Calculated properties

Task: estimate the r²SCAN result for CsCoFeO4 (P63).
Answer: formation energy -1.54 eV atom⁻¹

Task: estimate the r2SCAN+rVV10 result for CoF2 (P-3m1).
Answer: formation energy -2.21 eV atom⁻¹
In the lab, CoF2 (tetragonal, P42/mnm) shows a formation enthalpy of -666 kJ/mol, or -2.3 eV/atom.

Task: estimate the r²SCAN result for a (111)-oriented surface of B2 YCu.
Answer: surface energy γ 1.29 J m⁻²

Task: estimate the r2SCAN+rVV10 result for BiCrCl6 (P-31c).
Answer: total magnetic moment per atom 0.00 Bohr magnetons per atom

Task: estimate the r2SCAN+rVV10 result for KTeO3 (R3).
Answer: total magnetic moment per atom 0.00 Bohr magnetons per atom

Q: What does r²SCAN give for K2Li2PbO4 (C2/m)?
A: The volume per atom is 13.5 Å³/atom.

Q: What does r2SCAN+rVV10 give for AcGeN (P21/c)?
A: The volume per atom is 21.5 Å³/atom.

Q: What does HSE06 with spin-orbit coupling give for PbBiO2I (Cmcm)?
A: The Eg,dir − Eg (HSE06+SOC) is 0.28 eV and the spin–orbit lowering of the HSE06 gap Eg is 0.38 eV.